First-principles data

With r²SCAN, we obtain for a Zn atom (bonded to 4 O; 2.43 Å from the defect) at interstitial H (charge +1; as a hydroxyl; nearest metals Zn at 2.4 Å, In at 2.6 Å, In at 2.7 Å, In at 2.8 Å and In at 2.8 Å) in a-InGaZnO4 model prepared by cooling at 3 K/ps (remark: such values missed their lab check; a learned potential made the glass) a ⁶⁷Zn quadrupolar coupling constant C_Q of 27.9 MHz and an EFG asymmetry parameter η of 0.22.